Crystal & System & Theory & Remark & Lower limit of log10 of the uptake rate on Ru(0001) over that on hydroxylated SiC (150 °C) & Lower limit of log10 of the uptake rate on Ru(0001) over that on hydroxylated SiC (250 °C) & Lower limit of log10 of the uptake rate on Ru(0001) over that on hydroxylated SiC (350 °C) & Upper limit of log10 of the uptake rate on Ru(0001) over that on hydroxylated SiC (150 °C) & Upper limit of log10 of the uptake rate on Ru(0001) over that on hydroxylated SiC (250 °C) & Upper limit of log10 of the uptake rate on Ru(0001) over that on hydroxylated SiC (350 °C) \\
\hline
bare Ru(0001) versus 4H-SiC(0001), with one OH on each top Si atom & initial uptake of (1-ethyl-1,4-cyclohexadiene)(ethylbenzene)ruthenium with no inhibitor, partial pressure of the precursor: 10 Pa & transition-state theory on r2SCAN+rVV10 (no better than guessing on published processes) & this method missed its lab check on sticking probabilities; first steps on ideal surfaces, not a film's selectivity; the limits are for a further step that takes 1 s or no time; this approach missed its lab check on selectivity; uptake on Ru(0001) may be too high; uptake on hydroxylated SiC is rough & 18.3 & 15.9 & 14.1 & 25.3 & 23.7 & 20.7 \\